* β-Si3N4, complex formed by an O interstitial and Al incorporated on the Si sublattice, charge +1, spin 1, about C1 symmetry, nucleus: N with 3 Si at 1.74 to 1.76 Å, 2.8 Å from the atom with the most spin: HSE06 ¹⁴N A-tensor eigenvalue of smallest magnitude 0.56 MHz, ¹⁴N HFC principal value Aii (second largest in magnitude) 0.59 MHz, largest-magnitude principal value of the ¹⁴N hyperfine tensor 12.5 MHz, core-polarization contribution to the ¹⁴N isotropic hyperfine coupling constant -3.92 MHz
* wurtzite AlN (P63mc), C on N's site next to a vacancy of N, charge -1, spin 1/2, about Cs symmetry, nucleus: N with 4 Al at 1.87 to 1.89 Å, 4.49 Å from the atom with the most spin: HSE06 ¹⁴N A-tensor eigenvalue of smallest magnitude 22.5 MHz, ¹⁴N HFC principal value Aii (second largest in magnitude) 22.7 MHz, largest-magnitude principal value of the ¹⁴N hyperfine tensor 29.9 MHz, core-polarization contribution to the ¹⁴N isotropic hyperfine coupling constant -1.93 MHz
* cubic BN, complex formed by the N vacancy and the B vacancy, charge +2, spin 1, about C3v symmetry, nucleus: N with 3 B at 1.52 to 1.53 Å, with the most spin, mean of 3 alike: HSE06 ¹⁴N A-tensor eigenvalue of smallest magnitude 12.2 MHz, ¹⁴N HFC principal value Aii (second largest in magnitude) 12.5 MHz, largest-magnitude principal value of the ¹⁴N hyperfine tensor 56.0 MHz, core-polarization contribution to the ¹⁴N isotropic hyperfine coupling constant -14.4 MHz
* GaN, N-on-Ga antisite defect, charge -1, spin 1/2, about Cs symmetry, nucleus: N with 2 N at 1.46 Å, part of the defect and with the most spin: HSE06 ¹⁴N A-tensor eigenvalue of smallest magnitude 4.67 MHz, ¹⁴N HFC principal value Aii (second largest in magnitude) 5.94 MHz, largest-magnitude principal value of the ¹⁴N hyperfine tensor 127 MHz, core-polarization contribution to the ¹⁴N isotropic hyperfine coupling constant -40.2 MHz
* alpha-quartz SiO2 (P3221), complex formed by a Cu interstitial and N incorporated on the O sublattice, charge +2, spin 1, about C1 symmetry, nucleus: N with 2 Si at 1.76 to 1.77 Å and 1 Cu at 1.85 Å, part of the defect and with the most spin: HSE06 ¹⁴N A-tensor eigenvalue of smallest magnitude -1.06 MHz, ¹⁴N HFC principal value Aii (second largest in magnitude) 8.55 MHz, largest-magnitude principal value of the ¹⁴N hyperfine tensor 58.5 MHz, core-polarization contribution to the ¹⁴N isotropic hyperfine coupling constant -22.1 MHz
* Si2N2O (Cmc21), C on N's site next to a vacancy of O, charge +2, spin 1/2, about C1 symmetry, nucleus: N with 3 Si at 1.71 to 1.74 Å, 2.84 Å from the atom with the most spin: HSE06 ¹⁴N A-tensor eigenvalue of smallest magnitude 4.84 MHz, ¹⁴N HFC principal value Aii (second largest in magnitude) 4.89 MHz, largest-magnitude principal value of the ¹⁴N hyperfine tensor 9.83 MHz, core-polarization contribution to the ¹⁴N isotropic hyperfine coupling constant -1.44 MHz
* bixbyite In2O3 (Ia-3), N on O's site next to interstitial H, charge +1, spin 1/2, about C1 symmetry, nucleus: N with 4 In at 2.15 to 2.55 Å, part of the defect and with the most spin: HSE06 (remark: this charge is never the stable one) ¹⁴N A-tensor eigenvalue of smallest magnitude -11.5 MHz, ¹⁴N HFC principal value Aii (second largest in magnitude) -11.7 MHz, largest-magnitude principal value of the ¹⁴N hyperfine tensor 100 MHz, core-polarization contribution to the ¹⁴N isotropic hyperfine coupling constant -38.9 MHz
* baddeleyite-type HfO2, complex formed by N incorporated on the O sublattice and Al incorporated on the Hf sublattice, charge +3, spin 1/2, on the O site with 3 Hf at a mean 2.08 Å, about C1 symmetry, nucleus: N with 2 O at 1.30 to 1.35 Å, 1 Al at 1.92 Å and 1 Hf at 2.84 Å, part of the defect and with the most spin: HSE06 ¹⁴N A-tensor eigenvalue of smallest magnitude 6.21 MHz, ¹⁴N HFC principal value Aii (second largest in magnitude) 7.38 MHz, largest-magnitude principal value of the ¹⁴N hyperfine tensor 110 MHz, core-polarization contribution to the ¹⁴N isotropic hyperfine coupling constant -33.7 MHz